DFT results

1. monoclinic HfO2 [P21/c], W on Hf's site, net spin 2 μB at charge -2 and 1 μB at charge -3, in a metastable form at charge -3: DD-r2SCAN (remark: one charge is never the lowest (negative U); the same atoms are lower as another defect; the host also self-traps holes; such values missed their lab check) vertical luminescence energy for valence-band hole capture, initial defect charge -3 5.19 eV